Computed values

Task: estimate the LDA result for orthorhombic cesium lead fluoride (space group Amm2).
Answer: calculated VBM–CBM gap 2.93 eV

Q: What does PBEsol give for orthorhombic Y3Sc4GaN8 (space group Pmmm) (uniaxial [100] strain of -2%) (remark: doubtful: the gap is so narrow that the bands may be crossed or inverted)?
A: The calculated VBM–CBM gap is 0.02 eV.

Task: estimate the revPBE result for TaNbO5 (space group Pm) (+2.4% biaxial strain in the (001) plane, other dimensions held).
Answer: calculated VBM–CBM gap 1.53 eV

Q: What does HSE06@PBE give for trigonal SnZr3SSe7 (space group P3m1)?
A: The calculated VBM–CBM gap is 0.99 eV.

Q: What does PBEsol give for orthorhombic Cu3VSe2S2 (space group Cmm2) (under biaxial strain of +2.4% in the (010) plane, other dimensions fixed)?
A: The calculated VBM–CBM gap is 0.84 eV.

Q: What does PBE give for TiNbSe2Te2 (space group Pm)?
A: The calculated VBM–CBM gap is 0.00 eV.

Task: estimate the GLLB-SC result for monoclinic ordered Mg0.25Cd0.25Zn0.5Te (space group Cm).
Answer: calculated VBM–CBM gap 2.08 eV

Q: What does PBEsol give for orthorhombic ordered Ba0.5Sr0.5ZrO3 (space group Amm2) (under biaxial strain of +4.5% in the (001) plane, other dimensions fixed)?
A: The calculated VBM–CBM gap is 2.85 eV.